Calculated properties

GeSiCSn [#6] | rev-vdW-DF2 | DOS within ~0.2 eV of E_F 0.306 states/eV per atom
ordered Hf₀.₅Zr₀.₅Si [#26] | r2SCAN | DOS within ~0.2 eV of E_F 0.229 states/eV per atom
LaScFe₄ [#216], uniaxial strain ∥ [001]: +3% | RPBE | DOS within ~0.2 eV of E_F 0.949 states/eV per atom | DOS spin polarization near E_F -45.93 % | largest atomic spin magnetic moment 2.137 μB
NbRuCoAl [#99], under biaxial strain of -1.6% in the (001) plane | PBEsol | DOS within ~0.2 eV of E_F 0.810 states/eV per atom | mean Fermi speed 2.738 10⁵ m/s | energy relative to the unstrained structure 7.855 meV per atom | mean biaxial stress (tension positive) -4.941 GPa
HfNbCN [#160], uniaxial strain ∥ [1-100]: -3% | r2SCAN | DOS within ~0.2 eV of E_F 0.311 states/eV per atom | mean Fermi speed 6.810 10⁵ m/s | energy relative to the unstrained structure 15.09 meV per atom | uniaxial stress σ (positive in tension) -14.00 GPa
Ti₂PdNiSi₄ [#6], ε = +3.6% along [001], all other strain components zero | PBE | DOS within ~0.2 eV of E_F 0.498 states/eV per atom
hcp Hf [P63/mmc], at 3 GPa | PBEsol | DOS within ~0.2 eV of E_F 0.784 states/eV per atom | mean Fermi speed 3.524 10⁵ m/s | direction-averaged Drude plasma frequency 4.326 eV | bare in-plane plasma frequency ω_p,ab 4.224 eV | Drude plasma energy ħω_p along the c axis 4.521 eV | orientationally averaged ρλ figure of merit 13.38 10⁻¹⁶ Ω m²
LaInSb [#109], at 0.5 gigapascals | LDA+SOC | DOS within ~0.2 eV of E_F 0.453 states/eV per atom
In₂NP [#156] | r2SCAN | DOS within ~0.2 eV of E_F 0.101 states/eV per atom
TiF [#225], at 10 gigapascals | SCAN | DOS within ~0.2 eV of E_F 0.971 states/eV per atom | mean Fermi speed 4.496 10⁵ m/s
Ba₄AlSn₃ [#25], under biaxial strain of +2.4% in the (001) plane | RPBE | DOS within ~0.2 eV of E_F 0.441 states/eV per atom | energy relative to the unstrained structure 8.012 meV per atom | mean biaxial stress (tension positive) 1.264 GPa
LiLaVAs2 [Pmmm], +3.6% biaxial strain in the (100) plane, other dimensions held | LDA | DOS within ~0.2 eV of E_F 0.731 states/eV per atom | DOS spin polarization near E_F 28.68 % | largest atomic spin magnetic moment 1.675 μB
Hf₂Zr₂C₃P [#166] | optB88-vdW | DOS within ~0.2 eV of E_F 0.164 states/eV per atom
HfZr2NbN4 [R3m], -1.5% uniaxial strain along [0001] | PBEsol | DOS within ~0.2 eV of E_F 0.357 states/eV per atom | energy relative to the unstrained structure 2.591 meV per atom | uniaxial stress σ (positive in tension) -4.774 GPa
TlGa₂Sb₃ [#119] | r2SCAN | DOS within ~0.2 eV of E_F 0.023 states/eV per atom
PtCoNiSi₆ [#156] | PBE | DOS within ~0.2 eV of E_F 0.194 states/eV per atom